crystal	case	method	remark	result
free-standing HfO₂ slab (parent phase: tetragonal P42/nmc, orientation: (110), cation layers: 6)	indexing cell 3.6 Å × 3.6 Å × 5.2 Å, H₂O uptake of 4 per 26 Å² per side	HSE06 on r2SCAN+rVV10 geometries	not checked against measurements	E − E_ref (ref.: bulk monoclinic P21/c with isolated H₂O at 0 K) -63.2 meV per cation; energy of the parent bulk crystal relative to the bulk monoclinic (P21/c) phase 154.7 meV per cation
the aqueous cleavage of the Si-C bond of Si(NH2)3-CH2SiH3 (a cluster model of SiCN) by HF	3 further explicit waters, etchant at 1 mol/L, associative path	ωB97M-V/SMD//B3LYP-D4	this method missed its lab check	ΔG of the reactant complex vs. separated reactants (25 °C) -3.5 kJ mol⁻¹; Gibbs free energy change at 25 °C from the separated reactants to transition state 1 (Si-F bond-forming step) 8.7 kJ mol⁻¹; G(first intermediate, adduct) − G(separated reactants) at 25 °C -42.9 kJ mol⁻¹; relative Gibbs energy of TS2 (Si-O formation and H transfer, 25 °C, separated reactants = 0) 38.9 kJ mol⁻¹; Gibbs free energy of the second intermediate (adduct) relative to the separated reactants at 25 °C -42.5 kJ mol⁻¹; Gibbs energy of the third transition state relative to the separated reactants (Si-C breaks and H transfer, 25 °C) 71.7 kJ/mol
amorphous In-Ga-Zn oxide (In:Ga:Zn = 2:1:1)	Zn atom (bonded to 4 O; 3.19 Å from the defect) at an O vacancy holding one H (charge +1; as H on metal; the missing O was bonded to 2 Ga and 1 Zn; nearest metals Ga at 1.9 Å, Zn at 1.9 Å, Ga at 2.4 Å, Ga at 2.4 Å and Ga at 3.4 Å)	HSE06 on r2SCAN geometries	such values missed their lab check; a learned potential made the glass	nuclear quadrupole coupling constant C_Q of ⁶⁷Zn -5.0 MHz
beta-Si₃N₄	silicon-site phosphorus, defect charge -1, off-center P resembling an interstitial next to a vacancy, scattering by free carriers excluded, 1e20 defects per cm³	PBEsol (partly with r2SCAN force constants) + T-matrix and Boltzmann transport	the same calculation in r2SCAN missed its lab check on dopants that give free carriers; the defect's scattering is probably a little low; this method makes the pure crystal's conductivity far too high	mean phonon-defect scattering rate τ⁻¹ at 2 THz from the force-constant perturbation V_K alone 0.78 ns⁻¹; mean phonon-defect scattering rate τ⁻¹ at 3 THz from the force-constant perturbation V_K alone 7.5 ns⁻¹; mean phonon-defect scattering rate τ⁻¹ at 4 THz from the force-constant perturbation V_K alone 10 ns⁻¹; mean phonon-defect scattering rate τ⁻¹ at 6 THz from the force-constant perturbation V_K alone 120 ns⁻¹; mean phonon-defect scattering rate τ⁻¹ at 8 THz from the force-constant perturbation V_K alone 130 ns⁻¹; mean phonon-defect scattering rate τ⁻¹ at 12 THz from the force-constant perturbation V_K alone 120 ns⁻¹